Simulation summary

Compound, Case, Functional, Remark, Si 2p chemical shift relative to the same atom in the absence of the defect [eV]
nitrided SiO₂/4H-SiC (polar faces), Si atom (bonded to 4 C at 1.87 to 1.96 Å; 2.5 Å from the defect's centre; 0.7 Å into the 4H-SiC from the interface at the Si face (0001) of 4H-SiC) at interstitial H (charge +1; 1.1 Å into the amorphous SiO2 from the interface at the Si face (0001) of 4H-SiC) in a stack, r²SCAN ΔSCF on HSE06 geometries, atoms' shifts narrowly missed their lab check; one small model of the interface; the frozen core made Si's shifts 12% too large in test molecules, 0.65